First-principles data

- PbZnO2 (P2_1/m): rVV10 (remark: doubtful) electron effective mass 0.44 m_e
- Sr2TiSnO6 (Fm-3m): PBE (remark: doubtful) electron effective mass 2.96 m_e
- Si2CO6 (C222): revPBE electron effective mass 0.63 m_e
- InGaAl2Se6 (Cm), biaxial ε_∥ = -1.2%, (001) plane: LDA electron effective mass 0.20 m_e
- GaAl2AsSb2 (P3m1): LDA electron effective mass 0.06 m_e
- Ga4NPAs2 (I-4): PBEsol electron effective mass 0.06 m_e
- Mg2GeSe6S, freestanding sheet: PBE electron effective mass 0.38 m_e
- Hg4ICl7 (Pm): LDA electron effective mass 0.28 m_e
- AlAsNP (P3m1): rev-vdW-DF2 electron effective mass 0.47 m_e
- PbTiO3 (Amm2), on the lattice of PbZrO3: r2SCAN electron effective mass 1.37 m_e
- Zn3SeTe2 (P3m1): PBE+D3(BJ) electron effective mass 0.09 m_e
- SnSi5C6 (C2), biaxial ε_∥ = +2.4%, (100) plane: GFN1-xTB (tight binding) (remark: doubtful) electron effective mass 0.45 m_e
- Ba6SiGeO10 (I-42m), under biaxial strain of +1% in the (110) plane, other dimensions fixed: r2SCAN (remark: doubtful) electron effective mass 0.54 m_e
- GeTiO4 (P312): PBEsol electron effective mass 1.82 m_e
- ilmenite-type LiTaO3 (R-3): RPBE (remark: doubtful) electron effective mass 2.75 m_e
- T1-phase NaNbO3, under biaxial strain of -4.5% in the (001) plane, other dimensions fixed: PBEsol electron effective mass 0.44 m_e
- MgPb2TeO6 (Fm-3m), biaxial ε_∥ = -0.75%, (001) plane: AM05 electron effective mass 0.48 m_e
- Si3CO8 (C2), biaxial ε_∥ = +1.5%, (001) plane: PBE+D3 electron effective mass 0.69 m_e
- layered LiNbO2: optB88-vdW (remark: doubtful) electron effective mass 1.74 m_e
- Zn5S4Se (R3m): PBE+D4 electron effective mass 0.16 m_e
- Cu2WS2Se2, sheet, +0.8% biaxial strain in its plane: LDA electron effective mass 1.08 m_e
- delta-MgB2H8, biaxial ε_∥ = +0.5%, (100) plane: r2SCAN electron effective mass 0.60 m_e
- Mg2AsCl (P3m1): PBE electron effective mass 0.19 m_e
- In3AlO6 (R3), shear strain of +5.4% between the [1-100] and [0001] directions: PBEsol electron effective mass 0.18 m_e